alpha-dicobalt silicide, interstitial Cl by r²SCAN (remark: with the framework broken) -> binding energy of one added Cl atom -5.63 eV
Zn<sub>12</sub>CdMg<sub>3</sub>S<sub>16</sub> [No. 217] by r²SCAN -> magnetic moment 0.0 μB/atom